First-principles data

transition state of the gas-phase protolysis MgCp2 + N2H4 → Mg(NH2NH)Cp + CpH, singlet path | ωB97X-D3(BJ) | interatomic distance R(Mg-C) of the cleaving bond 2.54 Å | Mg-C Mayer bond order (breaking bond) 0.53 | interatomic distance R(H-N) of the cleaving bond 1.59 Å | H-N Mayer bond order (breaking bond) 0.24 | length of the developing magnesium–nitrogen bond 1.99 Å | MBO of the forming Mg–N bond 0.76